Calculated properties

MS2 predicts that fluorite-type O<sub>2</sub>Si (remark: doubtful: it includes the strain energy of another functional's geometry) has a relative energy E<sub>rel</sub> (reference: P1 structure) of 1199 meV atom⁻¹.